RhNpRuO<sub>6</sub> (space group P-31c, No. 163) / r²SCAN / hole effective mass m<sub>h</sub>* in the (001) plane 4.0 m_e / hole effective mass along [001] 2.7 m_e
Ag<sub>4</sub>CuCl<sub>5</sub> (space group R3m, No. 160) / r²SCAN+rVV10 / hole effective mass m<sub>h</sub>* in the (001) plane 2.1 m_e
InSnF<sub>3</sub> (space group Cmc2<sub>1</sub>, No. 36) / r²SCAN+rVV10 / hole effective mass along the a axis 0.89 m_e / hole effective mass along [001] 1.6 m_e / m*<sub>h</sub>,b 15 m_e
KAg2RhCl6 (space group No. 148) / r²SCAN+rVV10 / hole effective mass m<sub>h</sub>* in the (001) plane 2.9 m_e
PNH<sub>2</sub>F<sub>2</sub> (space group P2<sub>1</sub>/c, No. 14) / r²SCAN+rVV10 / hole effective mass at 2° from the a axis 1.3 m_e / m*<sub>h</sub>,b 2.8 m_e / effective hole mass along a direction tilted 2° from the normal to the a–b plane 5.5 m_e
C<sub>9</sub>H<sub>9</sub>Cl<sub>2</sub>NO (space group P-1, No. 2) / r²SCAN+rVV10 / hole effective mass at 9 degrees from the crystallographic c direction 4.6 m_e / hole effective mass along a direction 25° from [11−1] 13 m_e / hole effective mass along a direction 16° from [1−10] 23 m_e
C<sub>17</sub>H<sub>12</sub>BrFN<sub>2</sub>O<sub>2</sub> (space group P-1, No. 2) / r²SCAN+rVV10 / hole effective mass along a direction 12° from [1−10] 1.3 m_e / hole effective mass at 22° from the a axis 6.0 m_e
BaAu<sub>2</sub>SiS<sub>4</sub> (space group I222, No. 23) / r²SCAN+rVV10 / m*<sub>h</sub>,b 0.30 m_e / hole effective mass along [001] 0.43 m_e / hole effective mass along the a axis 1.5 m_e
Na<sub>3</sub>Ce<sub>2</sub>TiSe<sub>6</sub> (space group C2/m, No. 12) / r²SCAN+rVV10 / hole effective mass along the a axis 32 m_e / m*<sub>h</sub>,b 38 m_e
Cs<sub>2</sub>RbPtO<sub>2</sub> (space group Pnnm, No. 58) / r²SCAN+rVV10 / hole effective mass along the a axis 5.1 m_e / hole effective mass along [001] 6.9 m_e / m*<sub>h</sub>,b 15 m_e
huntite-type lanthanum iron borate / r²SCAN+U / hole effective mass m<sub>h</sub>* in the (001) plane 2.6 m_e / hole effective mass along [001] 4.6 m_e
C10H4N2S2 (space group P-1) / r²SCAN+rVV10 / hole effective mass at 2° from the normal to the bc plane 1.2 m_e / hole effective mass along a direction 15° from [011] 2.0 m_e / hole effective mass along a direction 10° from [01−1] 12 m_e
YTaCo2Sb2 (space group Pmn21) / r²SCAN / hole effective mass along [001] 1.9 m_e / hole effective mass along the a axis 2.2 m_e / m*<sub>h</sub>,b 5.9 m_e
MgNb<sub>2</sub>O<sub>4</sub> (space group Pbcm, No. 57) / r²SCAN / hole effective mass along [001] 0.68 m_e / hole effective mass along the a axis 0.69 m_e / m*<sub>h</sub>,b 0.94 m_e
AgInGeO<sub>4</sub> (space group I-4, No. 82) / r²SCAN / hole effective mass m<sub>h</sub>* in the (001) plane 3.8 m_e / hole effective mass along [001] 10 m_e
C<sub>12</sub>H<sub>16</sub>N<sub>2</sub>O<sub>4</sub>Se (space group C2, No. 5) / r²SCAN+rVV10 / hole effective mass perpendicular to the bc plane 2.0 m_e / hole effective mass along [001] 8.7 m_e / m*<sub>h</sub>,b 19 m_e
Ba<sub>3</sub>SrCa<sub>2</sub>W<sub>2</sub>O<sub>12</sub> (space group P1, No. 1) / r²SCAN / hole effective mass along a direction 19° from [1−10] 3.9 m_e / hole effective mass along a direction 20° from [11−1] 4.2 m_e / hole effective mass along a direction 5° from [011] 5.9 m_e
C<sub>6</sub>H<sub>18</sub>Cl<sub>2</sub>N<sub>18</sub>NiO<sub>4</sub> (space group P3, No. 143) / r²SCAN+rVV10 / hole effective mass along [001] 22 m_e
C<sub>3</sub>H<sub>8</sub>MnN<sub>2</sub>O<sub>6</sub> (space group Pna2<sub>1</sub>, No. 33) / r²SCAN+U+rVV10 / m*<sub>h</sub>,b 49 m_e
BaZn<sub>2</sub>(PO<sub>4</sub>)<sub>2</sub> (space group R-3, No. 148) / r²SCAN / hole effective mass m<sub>h</sub>* in the (001) plane 2.2 m_e / hole effective mass along [001] 9.9 m_e
C<sub>6</sub>H<sub>10</sub>BF<sub>4</sub>N<sub>3</sub>O<sub>2</sub> (space group P2<sub>1</sub>, No. 4) / r²SCAN+rVV10 / m*<sub>h</sub>,b 2.8 m_e / effective hole mass along a direction tilted 9° from the normal to the a–b plane 6.4 m_e / hole effective mass at 9° from the a axis 15 m_e
Cu2MnI4 (space group P-42m) / r²SCAN+U+rVV10 / hole effective mass m<sub>h</sub>* in the (001) plane 1.3 m_e / hole effective mass along [001] 2.2 m_e
RbSb(PO<sub>4</sub>)<sub>2</sub> (space group P-3, No. 147) / r²SCAN / hole effective mass m<sub>h</sub>* in the (001) plane 5.2 m_e / hole effective mass along [001] 2.3 m_e
HgAuO2 (space group P-1) / r²SCAN / hole effective mass along a direction 8° from [01−1] 0.73 m_e / hole effective mass along a direction 27° from [110] 1.3 m_e / hole effective mass along a direction 13° from [1−1−1] 1.8 m_e